First-principles data

r²SCAN+rVV10 run on ordered Mg₀.₈Cd₀.₂Te (P3m1) finished: mean atomic volume = 33.6 Å^3/atom
r²SCAN run on MnGaAl2 (I4/mmm), (101) surface finished: workfunction = 4.34 eV
Boltzmann equation in r²SCAN run on Be₂GePbSb₄ (I-4) finished: off-diagonal fraction κOD/κL at 300 K (BTE, r2SCAN) = 0.31 %, mean phonon Γ/ω (r2SCAN, 300 K) = 0.5 %
strained cells' levels (r²SCAN, without spin-orbit coupling) run on Cl₂KO₄Sb₃ (Amm2) finished: electron DP constant = 4.9 eV